gas-phase dissociative ionization e⁻ + RuCp(SiH3)(CO)2 → Ru(SiH3)(CO)2⁺ (rearranged) + Cp + 2 e⁻; ωB97M-V//ωB97X-D3(BJ) (remark: not checked against measurements); E_th (thermochemical, 0 K) 11.57 eV
gallium dangling bond back-bonded to three nitrogen atoms near the interface of HfO₂ with the (0001) surface of GaN, 0.7 Å into the GaN from interface 1, the Ga face, (0001), of GaN against HfO2; HSE06 hybrid DFT (remark: one site in one model; this method failed its lab check on Si and SiC); ε(+1/0) − E_VBM, GaN 2.88 eV; trap level (+1/0) below E_C of GaN 0.33 eV; E_t − E_v (+1/0), a-HfO₂ 3.93 eV; thermodynamic transition level (+1/0), energy below the conduction band minimum of amorphous HfO₂ 1.62 eV
alpha-quartz silica, lithium–boron complex (Liᵢ–B_Si), charge 0, C1 but nearly C2 symmetry, local vibrational mode: the 3rd highest of 4, in a phonon gap; HSE06 at r2SCAN's lattice (remark: its lab check passed, but had no case like this); harmonic wavenumber 953 cm^-1
the gas-phase abstraction Mo(N(CH3)2)4 + OH → Mo(CH3NCH2)(N(CH3)2)3 + H2O; ωB97X-D3(BJ); Hirshfeld charge of Mo in the first product 0.73 e; newly formed O–H bond distance in product 2 0.96 angstrom; MBO(O–H) for the new bond in the second product 1.00; Hirshfeld atomic charge of O in the second reaction product -0.33 e
gas-phase reaction Hf(nPr)(NMe2)3 → HfH(NMe2)3 + propene; transition-state theory on ωB97M(2)//PBE0-D3(BJ) (remark: not checked against measurements); base-10 logarithm of the high-pressure limiting rate constant (in s⁻¹) at 200 °C -2.5; base-10 logarithm of the high-pressure limiting rate constant (in s⁻¹) at 300 °C 0.2; base-10 logarithm of the high-pressure limiting rate constant (in s⁻¹) at 400 °C 2.2
molybdenum disilicide, (2 1 1̄) face, C11b structure, unreconstructed, vicinal to (110), lowest-energy edge termination in PBEsol at midway chemical potentials, whose least coordinated atom is Si with 5 neighbours, stoichiometric; r2SCAN+rVV10 on rescaled PBEsol geometries (remark: not checked against measurements); E_vac − E_F 4.57 eV
Cl_i defect in amorphous In-Ga-Zn oxide, cation ratio In:Ga:Zn = 1:2:1, at a site where it rests at charge -1 as a chloride ion, with Cl bonded to Zn at 2.31 Å, In at 2.96 Å, In at 2.99 Å, Fermi level at the conduction band minimum, against ½Cl2; HSE06 hybrid DFT (remark: a learned potential made the glass; not checked against measurements; one site in one model); energy required to form the defect in charge state -1 -1.66 eV
wurtzite GaN with Sc on 50% of the cation sites, with the dopants filling whole columns along c, stress-free, Ga24Sc24N48 cell; r2SCAN meta-GGA (remark: not checked against measurements); low-frequency dielectric constant for E ⊥ c, clamped cell 11.19; ε_33^S (static) 14.37